Computed values

Within r2SCAN, an interstitial O2 molecule in 5:1:6 amorphous In-Ga-Zn oxide (ratio In:Ga:Zn) (at a site beside a void where it rests at charge 0 as a triplet O2 molecule, with O bonded to no metal, and O bonded to In at 2.60 Å) (remark: a learned potential made the glass; not checked against measurements, and a related check on crystals missed; one site in one model; in a larger cell the conduction band may take its electrons) is found to have a transition level below conduction band (0/-2) of 0.22 eV and a transition level below conduction band (-1/-2) of 0.03 eV.

interstitial H in amorphous In-Ga-Zn oxide (In:Ga:Zn = 1:1:2) (162-atom sample no. 6) was studied in r²SCAN + transition-state theory (remark: a learned potential made the glass; not checked against measurements), where its ratio of the proton's diffusivity to the deuteron's (at 100 °C) equals 2.4, its ratio of the proton's diffusivity to the deuteron's (at 200 °C) equals 2.0, its ratio of the proton's diffusivity to the deuteron's (at 300 °C) equals 1.8 and its ratio of the proton's diffusivity to the deuteron's (at 400 °C) equals 1.6.

the oxidative reaction of CH3C(O)OOH with the Ge–Ge linkage of GeH(GeH3)2–GeH3 (a molecular model of germanium) in aqueous medium (3 further explicit waters, etchant at 1 mol/L, one-step oxidation) was studied in ωB97M-V/SMD//B3LYP-D4 (remark: this method missed its lab check; probably too high, as this functional overestimates saddles with a long O-O bond), where its Gibbs energy of the transition state relative to the separated reactants (2 Ge-O bonds form, Ge-Ge breaks and O-O breaks, 25 °C) equals 148.7 kJ/mol.

Within r²SCAN ΔSCF on r²SCAN+rVV10 geometries, a C atom (in C5H5Mg; bonded to H, 2 C and Mg; one of 5 alike) of reacted MgCp2 (split into C5H5Mg (on Al and Ru) and C5H5 (on Ru)) on bare RuAl(110) (coverage 1.00 per nm²) (remark: not checked against measurements; other products may be lower; a charge-transfer final state, so the main line may lie higher) is found to have a core-level C 1s binding-energy shift (relative to C bonded to H, 2 C and Mg in gaseous MgCp2, after adding the adsorbate-free surface's work function) of -0.97 eV and a final-state (screening) part of the C 1s shift (relative to C bonded to H, 2 C and Mg in gaseous MgCp2, after adding the adsorbate-free surface's work function) of -1.66 eV.

Within r²SCAN+rVV10, the reaction Ta-O + H2O → Ta-OH + H-O of one molecule with one Ta-O bond in a-Ta2O5 (at one 2.06 Å bond picked for a low transition state, with the attacked Ta bonded to 5 O, and the leaving O to 2 Ta at an angle of 139° to the bond) (remark: a learned potential made the glass; the attacked bond doesn't fully break) is found to have a calculated gap of the cell at Γ (at the transition state) of 3.69 eV and a calculated gap of the cell at Γ (in the product) of 3.63 eV.

the surface reaction Co(C2H5)Cl_ads → CoCl_ads + C2H5_ads at the Al/Co-terminated (110) surface of CoAl was studied in harmonic transition-state theory on optB88-vdW//rev-vdW-DF2 (remark: the same calculation in rev-vdW-DF2 missed its lab check on barriers; the program warned about an electronic state), where its log10 of the forward rate constant in s⁻¹ (200 °C) equals 10.0, its log10 of the forward rate constant in s⁻¹ (300 °C) equals 10.3, its log10 of the forward rate constant in s⁻¹ (400 °C) equals 10.6 and its log10 of the backward rate constant in s⁻¹ (300 °C, per site at unit coverages) equals 8.6.

Within LAK on r²SCAN geometries, an H atom (of a hydroxyl; nearest O at 0.968 and 2.54 Å; its O has Zn at 2.01 Å (which has 4 O), Zn at 2.06 Å (4 O), In at 2.34 Å (6 O)) at interstitial H (charge -1; as a hydroxyl; nearest metals Zn at 2.6 Å, Zn at 2.7 Å, Zn at 2.8 Å, In at 2.9 Å and In at 3.3 Å) in a-InGaZnO4 obtained at a quenching rate of 270 K ps⁻¹ (remark: such values missed their lab check, which had only other elements; a learned potential made the glass; metals trap two of the electrons, and in HSE06 such forms are almost never as stable as charge +1; includes a lasting rearrangement of the glass) is found to have a quadrupole coupling C_Q of ²H of 0.293 MHz and a field-gradient asymmetry η of 0.04.

scandium interstitial in hydrogenated SiCN glass, 39 at.% hydrogen (charge 0, mean over cells' lowest sites) was studied in r2SCAN (remark: not checked against measurements; the glass is a bond-switching model), where its solution energy (against bulk Sc) equals -0.20 eV and its solution energy (against a free Sc atom) equals -4.21 eV.